HSE06+D3(BJ) run on rhombohedral RaGa₂Br₆ (R3) finished: V/N = 35.3 A^3/atom